Simulation summary

Task: estimate the HSE06 ΔSCF on r2SCAN+rVV10 geometries result for a C atom (bonded to 2 C and N) of intact adsorbed aniline on bare β-Si3N4(0001) (coverage 0.67 per nm²) (remark: its lab check passed, but had no case like this; the surface is metastable, as it has a lower form).
Answer: C 1s core-level binding energy (CLBE, from the surface's pre-adsorption vacuum level, aligned to one measured peak) 291.23 eV

Q: What does HSE06 ΔSCF on r2SCAN+rVV10 geometries give for a surface C atom (bonded to 3 H, and to C of the adsorbate; 1.8 Å above the adsorbate-free surface's top heavy atom) beside reacted 3-hexyne (turned into C7H13 (with CH3 from the slab, on Si)) on α-cristobalite SiO2(101) with OSiMe3 and OH coverages of 2.4 and 2.4 nm⁻² (adsorption density 0.61 nm⁻²) (remark: its lab check passed, but had no case like this; one of several forms of this termination; other products may be lower)?
A: The C 1s core-level binding energy (CLBE, from the surface's pre-adsorption vacuum level, aligned to one measured peak) is 289.60 eV.

Task: estimate the r2SCAN ΔSCF on r2SCAN+rVV10 geometries result for a C atom (bonded to 3 C, and to 2 Ru of the surface) of intact adsorbed benzaldehyde on 0.25 ML O(hcp)/Ru(0001)-(2×2) (adsorption density 0.99 nm⁻²) (remark: its lab check passed, but had no case like this; a bond of the surface opens).
Answer: C 1s binding energy (referenced to the Fermi level, calibrated to one measured line) 284.35 eV

Q: What does HSE06 ΔSCF on r2SCAN+rVV10 geometries give for a C atom (bonded to 2 H, O and C) of intact adsorbed BuOH on amorphous HfO2 with 6.7 OH per nm² (coverage 0.84 per nm²) (remark: its lab check passed, but had no case like this; one small patch, and a learned potential made the glass)?
A: The C 1s core-level binding energy (CLBE, from the surface's pre-adsorption vacuum level, aligned to one measured peak) is 291.43 eV.

Q: What does r2SCAN ΔSCF on r2SCAN+rVV10 geometries give for a C atom (bonded to O and Ru, and to 2 Ru and Al of the surface; one of 3 alike) of intact adsorbed tricarbonyl(2,3-dimethylbutadiene)ruthenium on bare RuAl(110) (coverage 1.00 per nm²) (remark: its lab check passed, but had no case like this; at best metastable, as a reacted form is lower)?
A: The C 1s binding energy (referenced to the Fermi level, calibrated to one measured line) is 285.37 eV.

Q: What does PBEsol ΔSCF on r2SCAN+rVV10 geometries give for a C atom (in a molecule with no bond to the surface; bonded to 3 H and C) of intact adsorbed acetic acid on (OH + H)/Si(100)-(2×1) (one pair per dimer, all OH on one side of the row) (adsorption density 0.85 nm⁻²) (remark: at best metastable, as a reacted form is lower)?
A: The C 1s core-level binding energy (CLBE, from the surface's pre-adsorption vacuum level, aligned to one measured peak) is 290.13 eV.

Task: estimate the r2SCAN ΔSCF on r2SCAN+rVV10 geometries result for a C atom (bonded to 3 H and C, and to Ti of the surface) of intact adsorbed AlEt3 on clean C54-TiSi2(001) (adsorption density 0.64 nm⁻²) (remark: its lab check passed, but had no case like this; the thin slab distorts; the surface is metastable, as it has a lower form).
Answer: C 1s binding energy (referenced to the Fermi level, calibrated to one measured line) 284.94 eV

Q: What does PBEsol ΔSCF on r2SCAN+rVV10 geometries give for a C atom (in C5H7O2; bonded to H and 2 C) of reacted acetylacetone (enol) (split into C5H7O2 (on Al and N) and H (on N)) on clean AlN(10-10) surface (adsorption density 1.08 nm⁻²) (remark: its lab check passed, but had no case like this; other products may be lower)?
A: The C 1s core-level binding energy (CLBE, from the surface's pre-adsorption vacuum level, aligned to one measured peak) is 288.28 eV.

Q: What does HSE06 ΔSCF on r2SCAN+rVV10 geometries give for a C atom (in C2H5; bonded to 2 H and C, and to Al of the surface) of reacted ZnEt2 (split into C2H5Zn (on O) and C2H5 (on Al)) on bare, unpassivated (0001) surface of the α polymorph of Al2O3 (adsorption density 0.73 nm⁻²) (remark: its lab check passed, but had no case like this; other products may be lower)?
A: The C 1s core-level binding energy (CLBE, from the surface's pre-adsorption vacuum level, aligned to one measured peak) is 287.79 eV.

Task: estimate the HSE06 ΔSCF on r2SCAN+rVV10 geometries result for a C atom (in C3H9Si; bonded to 3 H and Si; one of 3 alike) of reacted SiMe3Cl (split into C3H9Si (on Ge) and Cl (on Si)) on bare Si0.5Ge0.5(100) in the p(2×2) buckled-dimer reconstruction (adsorption density 0.82 nm⁻²) (remark: its lab check passed, but had no case like this; one random arrangement of the alloy; other products may be lower).
Answer: C 1s core-level binding energy (CLBE, from the surface's pre-adsorption vacuum level, aligned to one measured peak) 288.95 eV

Task: estimate the HSE06 ΔSCF on r2SCAN+rVV10 geometries result for a C atom (in C11H24N3Zr; bonded to H, 2 C and Zr; one of 5 alike) of reacted ZrCp(NMe2)3 (turned into C11H24N3Zr (with H from the slab, on Ga and O)) on amorphous InGaZnO4 with 6.9 OH per nm² (coverage 0.86 per nm²) (remark: its lab check passed, but had no case like this; one small patch, and a learned potential made the glass; the surface is metastable, as it has a lower form; other products may be lower).
Answer: C 1s core-level binding energy (CLBE, from the surface's pre-adsorption vacuum level, aligned to one measured peak) 289.97 eV

Task: estimate the PBEsol ΔSCF on r2SCAN+rVV10 geometries result for a C atom (in a molecule with no bond to the surface; bonded to 3 H and N; one of 3 alike) of intact adsorbed NMe3 on O/TiN(111) (1 ML in bulk-continuation N sites, 1/3 of the O present as OH) (adsorption density 1.08 nm⁻²) (remark: its lab check passed, but had no case like this; an idealized termination; the hole is probably overscreened in this small cell; a charge-transfer final state, so the main line may lie higher).
Answer: C 1s binding energy (referenced to the Fermi level, calibrated to one measured line) 287.49 eV